Simulation summary

Compound  Symmetry  System  Functional  Remark  Result
vacancy-compensated Gd-doped Pca2₁ Hf0.5Zr0.5O2, Gd on 12.5% of cation sites and vacancies on 3.12% of O sites  -  (111) film, -2% biaxial strain, Hf14Zr14Gd4O62 SQS cell, single domain, axis 1 = long axis, axis 3 ∥ P (fluorite reference)  LDA  not checked against measurements  elastic constant C11 388 GPa; elastic constant C22 399 GPa; elastic constant C33 396 GPa; elastic constant C23 151 GPa; elastic constant C13 153 GPa; elastic constant C12 176 GPa
bixbyite In2O3  Ia-3  indium-site tantalum (Ta_In), indium site of C2 point symmetry, charge q = +2, scattering from mobile carriers omitted, [defect] = 1 × 10²⁶ m⁻³  r2SCAN + T-matrix and Boltzmann transport  this method missed its lab check on dopants that give free carriers; the defect's scattering is probably a little low  lattice thermal conductivity at 300 K with defect scattering from force-constant changes only 12.5 W m-1 K-1
clean (0001) facet of Ru  -  reaction MoCl5 → MoCl4* + Cl* at a full inhibitor layer of aniline (bound by aniline → C6H6N* + ½ H2; 1.9 per nm²), cell footprint 1.57 nm²  rev-vdW-DF2//r2SCAN+rVV10  not checked against measurements; an unconfirmed saddle; the inhibitors move aside, over an unknown barrier  transition-state energy relative to the separated reactants -3.82 eV; increase in TS energy caused by the inhibitor, relative to the uninhibited surface, each at its best site 1.27 eV
monoclinic ZrO2  -  zirconium-site rhodium (Rh_Zr), total spin moment of 1 μB in the -4 charge state and 0 μB in the -5 charge state, with a metastable structure in the -4 charge state  DD-r2SCAN  one charge is never the lowest (negative U); it has rearranged away from the named sites  ε(4−/5−) − Ev 4.98 eV; Ec − ε(4−/5−) 1.03 eV
Co/Si-terminated (110) face of CoSi2 with one copper atom substituted at a top-layer cobalt site  -  -  RPBE on rescaled rev-vdW-DF2 geometries  the same calculation in rev-vdW-DF2 missed its lab check on pure metals  E_sub (Cu from Cu(s), Co to FM Co(s)) 0.65 eV; segregation energy relative to the equivalent site 3.8 Å below the surface (negative if this site is favored) -0.76 eV
gas-phase reaction CoCp(CO)2 + HF → CoF(CO)2 + CpH  -  -  PBE0-D3(BJ)  not checked against measurements; the products need a change of spin; the barrier from the reactants' complex may be much higher  one-step activation enthalpy at 298 K relative to the separated reactants 131.6 kJ mol⁻¹; ΔS^‡ of the elementary step at 298 K and 1 bar, vs. separated reactants -134 J/(mol K)
non-crystalline InGaZnO4  -  Ga atom (bonded to 4 O; 2.96 Å from the defect) at an O vacancy (charge 0; the missing O was bonded to 1 In, 1 Ga and 1 Zn; nearest metals Zn at 1.6 Å, Ga at 1.9 Å, In at 1.9 Å, Ga at 2.6 Å and Ga at 3.0 Å)  LAK on r2SCAN geometries  such values missed their lab check; a learned potential made the glass  C_Q(⁷¹Ga) -10.6 MHz
wurtzite-type AlN substituted with magnesium on 6.25% of the cation sites and compensating nitrogen vacancies on 2.08% of the nitrogen sites  -  relaxed lattice parameters and positions (zero stress), one Al45Mg3N47 SQS, no configurational averaging  r2SCAN  not checked against measurements  lattice constant a 3.132 angstrom; c 4.996 angstrom
amorphous SiO2 film surface with an areal OH density of 4.1/nm²  -  inhibitor layer of acetylacetone (enol) (bound by Hacac → C5H7O2* + H*, opening a bond of the surface), cell footprint 1.45 nm²  HSE06-D3(BJ)//r2SCAN+rVV10  r2SCAN+rVV10 missed its lab check on layers' densities and losses; one more molecule would fit; one patch of a glass that a learned potential made; the slab has a lower form; this layer may not form  reaction energy per added molecule from 0 to 0.7 per nm² -1.16 eV; reaction energy per added molecule from 0.7 to 1.4 per nm² -0.43 eV
orthorhombic TiSi2  Fddd  -  r2SCAN  -  unrelaxed bulk modulus (homogeneous strain, fixed internal coordinates) 151 GPa
Si-site-doped SiGe (F-43m) with 2.2×10²⁰ Al atoms per cm³ (0.926% of that sublattice)  -  long-range-ordered alloy, regularly spaced neutral dopants, constrained to the pristine r2SCAN cell, no SO coupling  r2SCAN  not checked against measurements  conduction band energy at the L point with respect to the CBM in the pristine host 0.421 eV; change in L-valley energy upon doping, measured from the conduction band edge 0.004 eV
amorphous Al2O3 film surface with an areal OH density of 7.2/nm²  -  MoO2Cl2 adsorbed on a full inhibitor layer of pyrrole (bound by pyrrole + OH* → C4H4N* + H2O; 2.7 per nm²), cell footprint 1.11 nm²  optB88-vdW//r2SCAN+rVV10  not checked against measurements; one patch of a glass that a learned potential made; the slab has a lower form  adsorption energy of the intact molecule, negative when bound -1.17 eV
hydrogen-terminated silicon (111) with one Si-H bond per top-layer atom  -  etch step (*Si)GeH2Cl + HCl(g) → *SiH + GeH2Cl2(g) (HCl breaking the last Ge-Si back bond), computational cell spanning 1.15 nm² in the surface plane  HSE06-D3(BJ)//r2SCAN+rVV10  r2SCAN+rVV10 missed its lab check on barriers  ΔE‡ relative to the adsorbed reactants 1.93 eV; transition-state energy relative to the separated reactants 1.64 eV; activation energy of the reverse reaction starting from the adsorbed products 1.93 eV
wurtzite ZnO  P63mc  Mg on Zn's site next to Si on Zn's site, charge +2  r2SCAN  -  Bader effective charge of an individual O atom at a distance of 1.0 Å from the defect center -1.54 e; Bader effective charge of an individual O atom at a distance of 1.9 Å from the defect center -1.50 e; mean QTAIM charge q(O) of 2 atoms 2.5 Å from the centre of the defect -1.35 e; mean QTAIM charge q(Zn) of 2 atoms 2.8 Å from the centre of the defect 1.27 e; mean QTAIM charge q(O) of 2 atoms 2.9 Å from the centre of the defect -1.49 e; mean QTAIM charge q(Zn) of 2 atoms 2.9 Å from the centre of the defect 1.27 e
C11b MoSi2(001), Si termination, smooth bare surface  -  terminated with the top layer 1.33 Å above the next ((Si)) layer, (1×1) surface cell  r2SCAN + Boltzmann transport  this method missed its lab check on pure metals  1 - p (0 for a specular surface) 0.005; dρ/d(1/t) per surface in the thick-film limit 0.29 μΩ cm nm; surface diffuseness 1 − p of the unrelaxed structure (0 = fully specular) 0.005; surface-scattering contribution to the resistivity–thickness product per surface, thick-film limit, for fully diffuse scattering (p = 0) 62.46 μΩ cm nm
gas-phase dissociative ionization e⁻ + Y(OMe)3 → Y(OMe)2⁺ + OCH3 + 2 e⁻  -  -  B2GP-PLYP-D3(BJ)//ωB97X-D3(BJ)  not checked against measurements  0 K thermochemical threshold energy 10.18 eV